{"formula": "CuAl2 (copper dialuminide)", "sg": "No. 62", "xc": "DFT-LDA", "magnetization M [μB per atom]": 0.00}
{"formula": "As2HgO6", "sg": "No. 162", "xc": "HSE06+D3", "computed band gap [eV]": 2.81}
{"formula": "InSbSe2", "sg": "No. 160", "xc": "r2SCAN meta-GGA", "enthalpy of formation [eV/atom]": -0.30}
{"formula": "Al2Ba", "sg": "No. 191", "xc": "r2SCAN meta-GGA", "300 K resistivity of 8-nm-wide square nanowires calculated with the r²SCAN functional [μΩ·cm]": 67.5}
{"formula": "CaP2Se6Sn", "sg": "No. 4", "xc": "r2SCAN meta-GGA", "V/N [Å³ per atom]": 25.9}
{"formula": "O9Sr3W2", "sg": "No. 15", "xc": "r2SCAN meta-GGA", "r2SCAN electronic dielectric constant": 4.35}
{"formula": "Li6O4Zn", "sg": "No. 137", "xc": "r2SCAN+rVV10", "magnetization M [μB per atom]": 0.00}
{"formula": "ordered Ga0.5Al0.5Sb", "sg": "No. 160", "xc": "r2SCAN+rVV10", "computed Kane energy EP of the lowest direct interband transition [eV]": 8.76, "computed offset of the absorption edge above Eg [eV]": 0.17}
{"formula": "Cu3PdTaTe4", "sg": "No. 215", "xc": "r2SCAN meta-GGA", "enthalpy of formation [eV/atom]": -0.19}
{"formula": "CsKO", "sg": "No. 129", "xc": "r2SCAN+rVV10", "density [g cm⁻³]": 4.41, "energy above the convex hull of competing phases [meV/atom]": 15, "cohesive energy (E_coh) [eV/atom]": 2.71}
{"formula": "CaGa2N2", "sg": "No. 166", "case": "temperature: 300, carriers: holes, doping: 18", "xc": "r2SCAN's bands with HSE06's correction to the gap (without spin-orbit coupling)", "computed energy gap Eg of the underlying band structure [eV]": 2.36}
{"formula": "AlCLu", "sg": "No. 63", "xc": "r2SCAN+rVV10", "charge-current spin polarization Pj (majority spin positive) [%]": 0.0}